r²SCAN+rVV10 gives Pt at the Ni position (Pt_Ni) (next to 11 Ni and 1 P) in Ni₈P (I4/mmm) (1 out of 24) (remark: doubtful: it includes the strain energy of another functional's geometry) a substitution energy E_sub of -0.12 eV.